MgSb(AsF3)(BF4)2F3 (space group R3) was studied in rev-vdW-DF2, where its E_f equals -2.73 eV per atom.

TmAgPo2 (space group P-3m1) was studied in r2SCAN+rVV10, where its E_f equals -0.78 eV per atom.

tungstic oxide (WO3) (space group R-3c) was studied in r2SCAN meta-GGA, where its E_f equals -2.25 eV per atom. In the lab, WO3 (P21/c) shows a formation enthalpy of -201.45 kcal/mol (298 K, yellow form).

Within HSE06 hybrid DFT, diarsenic pentoxide (As2O5) (space group C2/c) is found to have an E_f of -1.09 eV per atom. As measured, As2O5 (orthorhombic, P212121) has a formation enthalpy of -1.369 eV/atom (298.15 K).